DFT results

formula; symmetry; case; method; remark; E_surf [J/m²]
3R-calcium digermanide; -; (11-20) surface plane, d_slab = 9.9 Å; PBEsol; -; 1.00
tetragonal CaMg5Y4; P4/mmm; (1 1 0) surface plane, d_slab = 10.7 Å; r²SCAN; -; 0.95
orthorhombic PbO (lead(II) oxide); P2_12_12_1; (0 1 0) surface plane, d_slab = 8.2 Å; r2SCAN+rVV10; doubtful: a label or description may not fit the structure that was computed; 0.45
orthorhombic In2ScZn; Cmcm; (0 0 1) surface plane, d_slab = 5.0 Å; PBEsol; -; 0.83
tetragonal PdPtScZn; I-4m2; (1 0 0) surface plane, d_slab = 8.2 Å; rMS-RPBEl; doubtful: it includes the strain energy of another functional's geometry; 1.54
NiPo; P63/mmc; (10-10) surface, 14.4 Å film; HSE06; doubtful: it includes the strain energy of another functional's geometry; 0.49
AgZn2GaO4; I-42m; (100) surface, 9.6 Å film; HSE06; -; 1.18
Fe2Co3Pt4; C2/m; (001) surface, 7.5 Å film; PBEsol+SOC; -; 2.66
trigonal Al2Hf2Ni3Pd; P3m1; (11-20) surface plane, d_slab = 8.2 Å; HSE06; doubtful: it includes the strain energy of another functional's geometry; 2.11
tetragonal MoTi4; I4/m; (1 0 0) surface plane, d_slab = 3.6 Å; PBEsol; -; 2.41
tetragonal NpPd2Si2; I4/mmm; (1 0 0) surface plane, d_slab = 4.0 Å; MS-B86bl; "not the ground state; doubtful: it includes the strain energy of another functional's geometry"; 1.61
monoclinic Al2GaTi3; C2/m; (1 0 0) surface plane, d_slab = 16.9 Å; SevenNet-0 (machine-learned potential); -; 1.85